Task: estimate the r2SCAN result for Ti2MnFeIr2Al2 (space group P-4m2).
Answer: worst-axis ρ0λ 20.0 ×10⁻¹⁶ Ω m² and transport spin polarization 24 %

Q: What does r2SCAN give for Al5AuFe4 (space group P4/mmm)?
A: The worst-axis ρ0λ is 42.1 ×10⁻¹⁶ Ω m².

Task: estimate the r2SCAN result for AuTaZr2 (space group Pmmm).
Answer: worst-axis ρ0λ 13.5 ×10⁻¹⁶ Ω m²

Q: What does r2SCAN give for In5IrSc (space group P4/mmm)?
A: The worst-axis ρ0λ is 23.7 ×10⁻¹⁶ Ω m².

Task: estimate the r2SCAN result for Au2AgMgSr (space group I-4m2).
Answer: worst-axis ρ0λ 16.7 ×10⁻¹⁶ Ω m²

Task: estimate the r2SCAN result for CuSn4 (space group I4/mmm).
Answer: worst-axis ρ0λ 8.73 ×10⁻¹⁶ Ω m²

Task: estimate the r2SCAN result for ZnFe2Mn (space group P4/mmm).
Answer: worst-axis ρ0λ 11.8 ×10⁻¹⁶ Ω m² and transport spin polarization 57 %

Task: estimate the r2SCAN result for AuCeGe (space group P63mc).
Answer: worst-axis ρ0λ 798 ×10⁻¹⁶ Ω m²

Task: estimate the r2SCAN result for Y3Mn3S8 (space group R-3m).
Answer: worst-axis ρ0λ 153 ×10⁻¹⁶ Ω m² and transport spin polarization 100 %

Task: estimate the r2SCAN result for Ga4Ir2YLa (space group Amm2).
Answer: worst-axis ρ0λ 19.1 ×10⁻¹⁶ Ω m²

Task: estimate the r2SCAN result for Co3Dy2Ge5 (space group C2/c).
Answer: worst-axis ρ0λ 27.3 ×10⁻¹⁶ Ω m² and transport spin polarization 33 %

Q: What does r2SCAN give for CoLaSi3 (space group Cmmm)?
A: The worst-axis ρ0λ is 33.8 ×10⁻¹⁶ Ω m².

Q: What does r2SCAN give for Pd5MgSb (space group P4/mmm)?
A: The worst-axis ρ0λ is 20.7 ×10⁻¹⁶ Ω m².

Q: What does r2SCAN give for InMg5Ba6 (space group Immm)?
A: The worst-axis ρ0λ is 31.0 ×10⁻¹⁶ Ω m².

Q: What does r2SCAN give for Au2Pt4La3 (space group C2/m)?
A: The worst-axis ρ0λ is 38.7 ×10⁻¹⁶ Ω m².

Task: estimate the r2SCAN result for PtNi4Y2Ge3 (space group P-4m2).
Answer: worst-axis ρ0λ 21.4 ×10⁻¹⁶ Ω m²

Q: What does r2SCAN give for FeZrHf2 (space group Cmcm)?
A: The worst-axis ρ0λ is 31.5 ×10⁻¹⁶ Ω m².

Q: What does r2SCAN give for Pd6As2Se (space group C2/m)?
A: The worst-axis ρ0λ is 25.7 ×10⁻¹⁶ Ω m².

Q: What does r2SCAN give for Ni2MnTa (space group P4/mmm)?
A: The worst-axis ρ0λ is 14.3 ×10⁻¹⁶ Ω m² and the transport spin polarization is -64 %.

Task: estimate the r2SCAN result for Mo3V2Ta (space group P4/mmm).
Answer: worst-axis ρ0λ 8.35 ×10⁻¹⁶ Ω m²

Q: What does r2SCAN give for Ti2Nb5Mo4 (space group C2/m)?
A: The worst-axis ρ0λ is 10.3 ×10⁻¹⁶ Ω m².

Task: estimate the r2SCAN result for SnRh4Sc5 (space group P4/mmm).
Answer: worst-axis ρ0λ 22.3 ×10⁻¹⁶ Ω m²

Q: What does r2SCAN give for ZrIn5 (space group Cm)?
A: The worst-axis ρ0λ is 19.7 ×10⁻¹⁶ Ω m².

Task: estimate the r2SCAN result for Pd2CaSr2 (space group Immm).
Answer: worst-axis ρ0λ 32.2 ×10⁻¹⁶ Ω m²

Task: estimate the r2SCAN result for Ba3Ag3Zn8 (space group Immm).
Answer: worst-axis ρ0λ 30.7 ×10⁻¹⁶ Ω m²

Task: estimate the r2SCAN result for YFe6Zn6 (space group Immm).
Answer: worst-axis ρ0λ 42.9 ×10⁻¹⁶ Ω m²

Q: What does r2SCAN give for RhLaCN (space group P4/nmm)?
A: The worst-axis ρ0λ is 16.4 ×10⁻¹⁶ Ω m².

Task: estimate the r2SCAN result for Sn2Pd4Sr (space group I4/mcm).
Answer: worst-axis ρ0λ 21.3 ×10⁻¹⁶ Ω m²

Q: What does r2SCAN give for Ag2Ga5Al5 (space group C2/m)?
A: The worst-axis ρ0λ is 13.3 ×10⁻¹⁶ Ω m².

Q: What does r2SCAN give for Cu2TeS (space group P-4m2)?
A: The worst-axis ρ0λ is 24.6 ×10⁻¹⁶ Ω m².

Task: estimate the r2SCAN result for Zn4AgLa5 (space group P4/mmm).
Answer: worst-axis ρ0λ 23.7 ×10⁻¹⁶ Ω m² and transport spin polarization -1 %

Q: What does r2SCAN give for Ga3Cu5 (space group Cmcm)?
A: The worst-axis ρ0λ is 15.4 ×10⁻¹⁶ Ω m².